Calculated properties

homogeneous gas-phase protolytic reaction between Ga(C$_2$H$_5$)$_2$(NH$_2$) and NH$_3$ producing Ga(C$_2$H$_5$)(NH$_2$)$_2$ and C$_2$H$_6$ by ωB97X-D3(BJ) -> new Ga–N bond length in the first product 1.82 Å, Mayer bond order of the new Ga-N bond in the first product 1.16, Hirshfeld atomic charge of gallium in product 1 0.52 e, newly formed H–C bond distance in product 2 1.10 Å, Mayer bond order of the new H-C bond in the second product 0.98
the intermediate in the aqueous cleavage of the Ga-N bond of GaCl2(H2O)-NHGa(OH)2(H2O) (a cluster model of GaN) by HF with H3O⁺, 3 further explicit waters, etchant at 1 mol/L, its parts already together, a path on which the metal first binds the new group; at this point: with the bond whole and a new group other than water on the metal by B3LYP-D4/C-PCM -> Ga(central)–N(leaving) bond length 1.953 Å, internuclear separation R(Ga–F) of the new bond 1.853 Å, ∠(new ligand–central atom–leaving group) 104 deg